Computed values

With DFT (HSE06), we obtain for Cu3SiO4 [I-42m] a HSE06 starting-point band gap for G0W0 of 1.23 eV.